First-principles data

slab model of the antipolar orthorhombic Pbca HfO₂ (001) surface (free-standing, 6 cation layers), indexing cell: 10.0 × 5.2 × 5.0 Å, surfaces: bare, defects per 52 Å² cell: 2 Al_Hf and 1 V_O, dopant position: second cation layer by one-shot HSE06 on r²SCAN+rVV10 orbitals and geometries (remark: not checked against measurements; includes a move of the O vacancy to the surface) => energy to dissolve Al from α-alumina, with the displaced host cations forming monoclinic HfO₂ 0.269 eV per Al